With PBEsol, we obtain for HfZrO4 in P4/nbm (on the lattice of HfTiO4) a CBM effective mass of 0.77 m_0. With r2SCAN, we obtain for Zn4HfSiO8 in I-4 a V/N of 12.4 Å^3/atom.